Task: estimate the BEEF-vdW result for TaNb4Se2S2 [C2/m].
Answer: density of states within about 0.2 eV of the Fermi level 0.525 states/eV per atom

Q: What does r2SCAN+D3(BJ) give for CoO2 [R-3m]?
A: The density of states within about 0.2 eV of the Fermi level is 0.650 states/eV per atom, the mean Fermi velocity is 1.771 10⁵ m/s, the spin polarisation near the Fermi level is -98.37 % and the largest spin moment on one atom is 0.697 μB.